Q: What does HSE06 give for an aluminum-on-hafnium substitution paired with fluorine at an interstitial site in monoclinic HfO2 (P2_1/c, monoclinic) (remark: Al_Hf–F_i can rearrange into a lower defect)?
A: The metastable (1−/2−) charge transition level above the VBM is 1.81 eV and the metastable (1−/2−) charge transition level below the CBM is 3.87 eV.